{"compound": "amorphous HfO2 sandwiched between W(110) electrodes with 6.2 additional O atoms/nm²", "system": "W atom (bonded to 1 H at 1.85 Å, 2 O at 2.14 to 2.18 Å and 6 W at 2.70 to 3.29 Å; bonded to the added H; in the electrode's outer plane) at interstitial H (1.2 Å outside the electrode's outer plane) in a stack", "method": "r2SCAN ΔSCF", "remark": "atoms' shifts narrowly missed their lab check; one small model of the interface; the stack has a lower, rebuilt form", "W 4f core-level shift relative to the same atom in the defect-free structure [eV]": 0.10}
{"compound": "single O atom inserted into amorphous Ti47N33O20", "system": "mean over cells, without zero-point energy", "method": "RPBE on rescaled r2SCAN geometries", "remark": "not checked against measurements; a cell of the glass isn't fully settled; the settled glass's own saddles weren't calculated, which makes the barrier unsure; one hop may have a higher saddle; an unconverged hop may be higher; exchange with the host's own atoms wasn't searched, and may be easier; for H in metallic glasses such barriers are mostly above the measured ones; a learned potential made the glass", "activation energy Q_p for permeation from gaseous triplet O2 on a per-atom basis [eV]": -1.50}
{"compound": "m-HfO2", "system": "Nb_Hf-Sn_Hf complex, charge -2, spin 1/2, about C1 symmetry, nucleus: Sn with 3 O at 2.15 to 2.25 Å, part of the defect, 3.22 Å from the atom with the most spin", "method": "DD-PBE0 on HSE06 geometries", "remark": "the isotropic part lacks core polarization", "isotropic ¹¹⁹Sn hyperfine coupling constant A_iso [MHz]": 203, "anisotropic ¹¹⁹Sn hyperfine coupling constant b (A∥ = a + 2b) [MHz]": -1.74}
{"compound": "rutile-phase TiO2 containing 1 Be and 2 Sb in place of Ti atoms per 16 formula units", "system": "lowest arrangement found, stress-free, space group P1, the ideal rutile cell's axes a ≤ b", "method": "LDA", "remark": "the same calculation in r2SCAN+rVV10 missed its lab check; the rutile cell is partly reconstructed; the rutile cell can't hold a distortion that may lower it; the cell is polar, so this may be a frozen ferroelectric's response; undoped rutile TiO2 comes out much too soft", "a-axis soft-mode frequency [cm-1]": 81, "frequency of the soft mode polarized along b [cm-1]": 90, "c-axis soft-mode frequency [cm-1]": 83, "relative weight of the soft mode in the phonon part of the permittivity (E ∥ a)": 0.32, "fraction of the b-axis ionic permittivity due to the soft mode": 0.29, "soft-mode dielectric strength normalised to the sum over all polar phonons (E ∥ c)": 0.42}
{"compound": "bare Co(0001)", "system": "ordered monolayer of the carboxylic acid C12H25NO2 (R-COOH → RCOO* + ½ H2, R = 11-aminoundecyl), 3.81 molecules per nm², 1 per cell", "method": "rev-vdW-DF2", "remark": "this kind of calculation missed its lab check", "d_SAM (top uncoated-surface atom to top adsorbate atom, excl. H) [Å]": 13.1}
{"compound": "hydroxylated hexagonal La2O3(0001), with 10.0 OH per nm²", "system": "N atom (in C6H18N3Ta; bonded to 2 C and Ta; N-C 1.44 Å, N-Ta 2.08 Å; one of 2 alike) of the adsorbed product of the step O-H* + O-Ta(NMe2)4* → (O)2Ta(NMe2)3* + HNMe2 (earlier: Ta(NMe2)5 binds at O-H and loses NMe2 as HNMe2), coverage 0.83 per nm²", "method": "HSE06 ΔSCF on r2SCAN+rVV10 geometries", "remark": "its lab check passed, but had no case like this; one of several forms of this termination; the surface is metastable, as it has a lower form; the product may have lower forms; a little less sure, as it converged slowly", "E_B(N 1s) (adsorbate-free surface E_vac = 0, calibrated to one experimental line) [eV]": 400.81}
{"compound": "α-cristobalite SiO2(101) slab bearing 4.9 single silanols (≡Si-OH) per square nanometer of surface", "system": "gain peak (mostly the O-H stretch of OH bonded to Hf) in the infrared difference spectrum (after less before, reacting groups only, field normal to the surface, 20 cm-1 line width) of the step Hf-O-H* + SiMe3(NMe2) → Hf-O-SiMe3* + HNMe2 (earlier: HfCl4 binds at O-H and loses Cl as HCl, then H2O replaces the grafted group's Cl with OH, releasing HCl (three times)), 1.6 nm² cell", "method": "r2SCAN+rVV10", "remark": "not checked against measurements; the product may have lower forms", "gain in integrated IR intensity per cell, taken as that of one line of matching height [km/mol]": 2.0}
{"compound": "BN", "space_group": "F-43m", "system": "Cr on B's site, charge 0, spin 3/2, about C2v symmetry, nucleus: N with 3 B at 1.49 to 1.53 Å and 1 Cr at 1.81 Å, 1.81 Å from the atom with the most spin, mean of 2 alike", "method": "HSE06", "net p-electron spin within the atom's projector augmented-wave sphere [electrons]": 0.011}
{"compound": "clean (110) surface of molybdenum", "system": "Ti atom (in I3Ti; bonded to 3 I, and to 4 Mo of the surface) of reacted TiI4 (split into I3Ti (on Mo) and I (on Mo)), coverage 0.89 per nm²", "method": "PBEsol ΔSCF on r2SCAN+rVV10 geometries", "remark": "not checked against measurements; other products may be lower; less sure for a transition metal in a compound", "core-level Ti 2p3/2 binding-energy shift (relative to Ti bonded to 4 I in gaseous titanium tetraiodide, after adding the adsorbate-free surface's work function) [eV]": -4.33}
{"compound": "gaseous MoCpH(CO)2", "system": "name: dicarbonyl(cyclopentadienyl)hydridomolybdenum", "method": "G0W0@ωB97X-D3(BJ)//ωB97X-D3(BJ)", "remark": "not checked against measurements; a ground state's spin is unsure", "binding energy of occupied level 1 counted down from the HOMO, degenerate levels counted once [eV]": 7.4, "binding energy of occupied level 2 counted down from the HOMO, degenerate levels counted once [eV]": 9.7, "binding energy of occupied level 3 counted down from the HOMO, degenerate levels counted once [eV]": 10.0, "binding energy of occupied level 4 counted down from the HOMO, degenerate levels counted once [eV]": 10.5, "binding energy of occupied level 5 counted down from the HOMO, degenerate levels counted once [eV]": 13.4, "binding energy of occupied level 6 counted down from the HOMO, degenerate levels counted once [eV]": 13.7}
{"compound": "sinoite (Si2N2O)", "system": "vanadium-for-Si substitution, in its lowest form at each charge", "method": "r2SCAN", "remark": "not checked against measurements", "P_min (q = +1, E_F at VBM), lowest principal value of the elastic dipole tensor P_ij (P > 0 for expansion) [eV]": 0.6, "intermediate principal value of the force dipole tensor (elastic dipole, positive for dilation of the crystal) in the +1 charge state, E_F at the valence band top [eV]": 2.3, "largest principal value of the elastic dipole tensor in charge state +1 with the Fermi level at the VBM (positive for lattice expansion) [eV]": 3.1}
{"compound": "8-formula-unit perovskite BaTiO3 cell containing 2 In in place of Ti and 1 vacant O site", "system": "lowest arrangement found, stress-free, space group P1, pseudocubic axes a ≤ b ≤ c", "method": "LDA", "remark": "not checked against measurements; includes local shifts around the defects", "mean Ti polar displacement along the a axis [Å]": 0.080, "average polar displacement of Ti along b [Å]": 0.080, "average polar displacement of Ti along c [Å]": 0.032}
{"compound": "bixbyite In2O3", "system": "Mo_In-Si_In complex, charge +2, spin 1, on the In site with 6 O at a mean 2.19 Å and the In site with 6 O at a mean 2.19 Å, about C1 symmetry, nucleus: In with 6 O at 2.12 to 2.33 Å, 3.4 Å from the atom with the most spin", "method": "HSE06", "remark": "rough, as it's sensitive to the k-mesh; the isotropic part lacks core polarization", "isotropic hyperfine coupling constant a_iso for ¹¹⁵In [MHz]": 55.5, "axial component of the ¹¹⁵In hyperfine tensor, (A∥ − a_iso)/2 [MHz]": 1.02}
{"compound": "the reaction Si3H8* → SiH3SiH2* + SiH3* on Si-terminated IrSi(011) (axes b < a < c) precovered with 8.9 Cl per nm²", "system": "1.57 nm² cell", "method": "RPBE//rev-vdW-DF2", "remark": "only an estimate, as no saddle converged; it binds differently on the clean surface; the clean surface's value is doubtful", "ΔE_a,app (covered − clean), with gas-phase reference states [eV]": 2.38}
{"compound": "reaction Mo(N(CH3)2)2N* → Mo(N(CH3)2)2* + N* on Mo/N-terminated β-Mo2N(001)", "method": "RPBE//rev-vdW-DF2", "remark": "this method puts whole depositions too far uphill", "reaction energy for separately adsorbed reactants and products [eV]": 0.35}
{"compound": "sapphire (Al2O3)", "system": "Zr_Al defect, net spin 0 μB at charge +1 and 1 μB at charge 0", "method": "HISS", "remark": "the carrier changes its orbital on the way; from an extrapolated curve; such barriers missed their lab check, and real ones can be far lower", "ΔE_b for electron capture, q = +1 (classical, from potential energy curves along the configuration coordinate) [eV]": 0.45}
{"compound": "InP", "space_group": "F-43m", "system": "ordered alloy with Bi on 1 of 8 P sites, neutral In8P7Bi cell of symmetry F-43m, in shear on (111) along [11-2], other stresses relaxed", "method": "r2SCAN", "remark": "not checked against measurements; earlier instabilities weren't tested", "τ_ideal (true shear stress, first peak) [GPa]": 3.47, "engineering shear strain at peak shear stress [%]": 26.2, "Δτ_ideal/τ_ideal(pure host) [%]": -27.1}
{"compound": "reaction Al(CH3)* → Al* + CH3* on Al/Rh-terminated RhAl(110) precovered with 4.0 Cl per nm²", "system": "1.01 nm² cell", "method": "harmonic transition-state theory on optB88-vdW//rev-vdW-DF2", "remark": "the same calculation in rev-vdW-DF2 missed its lab check on clean surfaces' barriers; the barrier may be too high, as the path starts above the reactants' lowest state", "log10 k_fwd (s⁻¹) at 200 °C": -6.6, "log10 k_fwd (s⁻¹) at 300 °C": -3.4, "log10 k_fwd (s⁻¹) at 400 °C": -1.1}
{"compound": "the aqueous cleavage of the Si-O bond of Si(OH)3-OSi(OSiH3)3 (a cluster model of SiO2) by HF with H3O⁺", "system": "3 further explicit waters, etchant at 1 mol/L, its parts already together, associative path", "method": "ωB97M-V/SMD//B3LYP-D4", "remark": "this method missed its lab check; the change with temperature is unreliable", "largest free energy barrier at 80 °C measured from the reactants or any preceding minimum [kJ mol⁻¹]": 75.0, "log10 of the pseudo-first-order Eyring rate constant per bond in s⁻¹ at 80 °C and 1 mol/L preassociated etchant": 1.8}
{"compound": "an interstitial O2 molecule in amorphous In-Zn oxide (In:Zn = 1:3)", "system": "at a site beside a void where it rests at charge 0 as a triplet O2 molecule, with O bonded to Zn at 2.45 Å, In at 2.46 Å, and O bonded to Zn at 2.34 Å, Fermi level at the conduction band minimum, against O2 gas", "method": "HISS", "remark": "a learned potential made the glass; not checked against measurements, and a related check on crystals missed; without dispersion; one site in one model", "formation energy in charge state -1 [eV]": 0.11, "formation energy in charge state -2 [eV]": -0.56}
{"compound": "amorphous HfO2 with one added Y atom", "system": "charge +3, Fermi level at mid-gap, mean over cells' lowest sites", "method": "HSE06 on r2SCAN geometries", "remark": "not checked against measurements; a learned potential made the glass; the glass settled further in some cells", "solution energy (atomic Y reference) [eV]": -9.32}
{"compound": "the product complex of the gas-phase protolysis Ni(EtCp)2 + HCl → Ni(EtCp)Cl + EtCpH", "system": "triplet; EtCpH: 1-ethylcyclopentadiene", "method": "ωB97X-D3(BJ)", "H-C internuclear distance for the bond formed in going from reactants to products [Å]": 1.10, "Mayer bond order for the hydrogen–carbon bond established in the course of the reaction": 0.91}
{"compound": "rearranged bare-surface C54-TiSi2(001) with 11.5 F atoms per nm² adsorbed", "system": "removal of one surface atom as SiF4(g), 1.57 nm² cell", "method": "r2SCAN+rVV10", "remark": "not checked against measurements; a rebuilt layer, which a real surface needn't reach; an upper bound", "E_removal (easiest site found, any ligands from the surface) [eV]": 0.66}
{"compound": "O vacancy with added H and F near the interface of orthorhombic Hf0.5Zr0.5O2(100) on amorphous SiO2", "system": "0.7 Å into the orthorhombic Hf0.5Zr0.5O2 from interface 1", "method": "r2SCAN", "remark": "one site in one model; this method missed its lab check", "d(O-H), q = +2 [Å]": 0.970, "harmonic O-H stretch frequency at charge +2 [cm-1]": 3696, "anharmonic O-H stretch wavenumber, charge state +2 [cm-1]": 3521, "harmonic O–D stretching frequency, charge state +2 [cm-1]": 2691, "O-D stretch frequency including anharmonicity, defect charge +2 [cm-1]": 2597}